formula	symmetry	system	functional	remark	result
Hf3SnO8	P2	-	r2SCAN+D3(BJ)-ATM	-	mean high-frequency relative permittivity 4.316; directionally averaged long-wavelength refractive index 2.078
KAcSnPbSe4	I-4m2	-	HSE06 hybrid DFT	-	hole effective mass m_h* harmonically averaged over directions 0.126 m_0
RbOsF6	R-3m	-	HSE06 hybrid DFT	-	calculated electronic band gap 3.66 eV
Ca2GaSi3	Pmm2	-	r2SCAN meta-GGA	-	V/N 20.8 Å3/atom
SrAuNiZn	R3m	-	DFT-LDA	-	density of states within about 0.2 eV of the Fermi energy 0.576 states/eV per atom; average Fermi velocity 4.737 10⁵ m/s
CaAuSb	P63mc	-	PET-OMat-S (machine-learned potential)	-	softest optical mode frequency at q = 0 (negative if unstable) 41.23 cm-1
InB3P3As	P3m1	-	r2SCAN meta-GGA	-	density of states within about 0.2 eV of the Fermi energy 0.179 states/eV per atom
BiSb5As3Se3	Cm	-	BEEF-vdW	doubtful: the cells may differ in a second way, such as a distortion that only some of them made, so their differences needn't come from the stated change	density of states within about 0.4 eV of the Fermi energy 0.492 states/eV per atom
SrCo2Si2	I4/mmm	on the lattice of SrCo2Ge2	GGA-PBEsol	-	density of states within about 0.2 eV of the Fermi energy 0.613 states/eV per atom
Zn2STe	P3m1	+1.2% biaxial strain in the (11-20) plane	HSE06 hybrid DFT	without LO-TO splitting	highest Γ-point phonon frequency 321 cm-1
Na2Ag2ThS4	C2/m	-	HSEsol	-	calculated smallest direct gap 2.475 eV
BaCu2O2	I41/amd	-	r2SCAN meta-GGA	-	softest optical mode frequency at q = 0 (negative if unstable) 50.02 cm-1; lattice thermal conductivity (κ_xx + κ_yy + κ_zz)/3 at 300 K 3.177 W m-1 K-1; lattice contribution to the thermal conductivity normal to the c axis at 300 K 3.551 W m-1 K-1; κ_L along the c axis at 300 K 2.428 W m-1 K-1; orientation-averaged phonon thermal conductivity at 300 K for isotopically pure material 3.198 W m-1 K-1
RbHgBiBr6	P312	-	MACE-MPA-0 (machine-learned potential)	-	second-order elastic constant C44 4.20 GPa; Poisson's ratio (Voigt–Reuss–Hill average) 0.304; polycrystalline longitudinal elastic wave velocity v_l 1.840 km/s; polycrystalline transverse sound velocity 0.976 km/s; θ_D from elastic constants 93.29 K
chalcopyrite-type CuPN2	-	+1.6% uniaxial strain along [001]	DSH	-	calculated electronic band gap 4.13 eV
La2RhZnC	P4/mmm	-	PBEsol+DMFT	-	max. long-lived d moment (PM state) 0.054 μ_B; maximum instantaneous local moment of a d shell 1.274 μ_B; quasiparticle mass renormalisation 1.025
NbTa2	Fd-3m	-	vdW-DF3-opt2	-	density of states within about 0.4 eV of the Fermi energy 1.099 states/eV per atom